## hcp Ru (P63/mmc), +1.5% uniaxial strain along [11-20], other dimensions held
LDA results
density of states within about 0.2 eV of the Fermi level: 0.783 states/eV per atom
mean Fermi velocity: 6.645 10⁵ m/s
energy relative to the unstrained cell: 4.954 meV/atom
uniaxial stress, positive in tension: 9.284 GPa

## Ge2 Ni2 Pd1 Rh1 (No. 99), -0.75% uniaxial strain along [100]
LAK results
density of states within about 0.2 eV of the Fermi level: 0.377 states/eV per atom

## Co1 Si2 Ta1 Zr1 (No. 119)
PBEsol results
density of states within about 0.2 eV of the Fermi level: 0.718 states/eV per atom
spin polarisation near the Fermi level: -1.00 %
shear modulus (Hill average): 52.99 GPa
Young's modulus (Hill average): 144.3 GPa
elastic constant C11: 223.8 GPa
elastic constant C12: 152.7 GPa

## C1 Ga1 N1 Nb1 (No. 187)
vdW-DF3-opt2 results
density of states within about 0.2 eV of the Fermi level: 0.565 states/eV per atom

## Co2 Ga1 Mg2 (No. 71)
r2SCAN results
density of states within about 0.2 eV of the Fermi level: 0.557 states/eV per atom
spin polarisation near the Fermi level: -25.65 %
largest spin moment on one atom: 1.106 μB

## S4 Sn3 Te2 (No. 156), on the lattice of Zr3S4Te2
rev-vdW-DF2 results
density of states within about 0.2 eV of the Fermi level: 0.391 states/eV per atom

## MnCo3Pt2Ni2 (P-4m2), at 8 GPa
r2SCAN+rVV10 results
density of states within about 0.2 eV of the Fermi level: 0.552 states/eV per atom
spin polarisation near the Fermi level: -50.26 %
largest spin moment on one atom: 3.691 μB

## L12 CoPt₃
MN15-L results
density of states within about 0.2 eV of the Fermi level: 0.988 states/eV per atom
mean Fermi velocity: 3.353 10⁵ m/s
spin polarisation near the Fermi level: -52.94 %
largest spin moment on one atom: 2.444 μB
lab value: ordered moment = 1.64 μB (L1_2 ordered, for Co, bulk, chemically ordered, polarized neutron scattering)

## Re1 S1 Se5 W2 (No. 8), +3% biaxial strain in the (001) plane
r2SCAN+rVV10 results
density of states within about 0.2 eV of the Fermi level: 0.534 states/eV per atom

## Nb1 Se2 Te4 W2 (No. 156)
PBEsol results
density of states within about 0.2 eV of the Fermi level: 0.448 states/eV per atom

## Al1 C2 Hf4 Te1 (No. 187)
HSE06 results
density of states within about 0.2 eV of the Fermi level: 0.163 states/eV per atom

## Ni3Si (Pm-3m), -2% biaxial strain in the (110) plane
MS2 results
density of states within about 0.2 eV of the Fermi level: 0.535 states/eV per atom
mean Fermi velocity: 1.742 10⁵ m/s
energy relative to the unstrained cell: 12.01 meV/atom
mean in-plane stress, positive in tension: -9.592 GPa

## Ag1 Pd5 (No. 12), -1% biaxial strain in the (001) plane
PBEsol results
density of states within about 0.2 eV of the Fermi level: 1.663 states/eV per atom
energy relative to the unstrained cell: 2.902 meV/atom
mean in-plane stress, positive in tension: -3.360 GPa

## Cu1 Mg1 Se4 Zn2 (No. 121), +1% uniaxial strain along [100]
AM05 results
remark: doubtful: the average over energy may be far from the value at the Fermi level itself, and can even change the other way
density of states within about 0.2 eV of the Fermi level: 0.647 states/eV per atom

## ordered CuSn₀.₅Ge₀.₅S₃ (No. 146)
LDA results
density of states within about 0.2 eV of the Fermi level: 0.655 states/eV per atom

## C1 Hf1 Nb1 Sn1 (No. 164)
LDA results
density of states within about 0.2 eV of the Fermi level: 0.364 states/eV per atom

## Ag8 Tl1 (No. 139)
r2SCAN results
remark: doubtful: the k-mesh, or the interpolation on it, may be too coarse
density of states within about 0.2 eV of the Fermi level: 0.260 states/eV per atom

## Fe3 Nb1 Te4 (No. 215)
PBEsol results
remark: doubtful
density of states within about 0.2 eV of the Fermi level: 1.061 states/eV per atom

## Co1 F2 Mn1 O2 (No. 65), on the lattice of CrMnO2F2
r2SCAN results
density of states within about 0.2 eV of the Fermi level: 0.307 states/eV per atom
spin polarisation near the Fermi level: 9.72 %
largest spin moment on one atom: 3.524 μB

## Ag1 Pt1 Sn6 (No. 148)
vdW-DF3-opt2 results
density of states within about 0.2 eV of the Fermi level: 0.476 states/eV per atom

## LaCuAuSn2 (I-4m2)
r2SCAN+SOC results
density of states within about 0.2 eV of the Fermi level: 0.285 states/eV per atom

## In2 Ti5 (No. 12), -2% uniaxial strain along [001]
vdW-DF-C09 results
density of states within about 0.2 eV of the Fermi level: 1.062 states/eV per atom

## Mo1 Pt1 Se2 Te2 (No. 8)
rev-vdW-DF2 results
density of states within about 0.2 eV of the Fermi level: 0.569 states/eV per atom

## Mo1 Pd7 (No. 139), -2.25% biaxial strain in the (100) plane
r2SCAN results
density of states within about 0.2 eV of the Fermi level: 0.842 states/eV per atom
energy relative to the unstrained cell: 12.54 meV/atom
mean in-plane stress, positive in tension: -6.210 GPa